DFT (r2SCAN) predicts that orthorhombic LaPtSn2 (Immm, #71) has a volume of 25 Å³/atom.